First-principles data

With r2SCAN, we obtain for OSiTi3 (Cmcm) a critical temperature for superconductivity with Coulomb parameter μ* = 0.10 of 0.00 K and a critical temperature for superconductivity with Coulomb parameter μ* = 0.16 of 0.00 K.
With r2SCAN, we obtain for ordered Ba1.5Sr0.5Si (Pmc2_1) a 1D u_rms(Ba) at 0 K of 0.046 angstrom, a 1D u_rms(Sr) at 0 K of 0.054 angstrom and a 1D u_rms(Si) at 0 K of 0.063 angstrom.
Calculations on calcium zirconium sulfide (Pnma) (temp. 600 K) with r2SCAN yield a 50% thermal conductivity accumulation frequency at 100 nm grain size of 68 cm^-1 and a 90% thermal conductivity accumulation frequency at 100 nm grain size of 202 cm^-1.
Calculations on PtSe2O5 (C2/c) (at 300 K) with r2SCAN+rVV10 yield a 50% thermal conductivity accumulation frequency at 100 nm grain size of 46 cm^-1 and a 90% thermal conductivity accumulation frequency at 100 nm grain size of 186 cm^-1.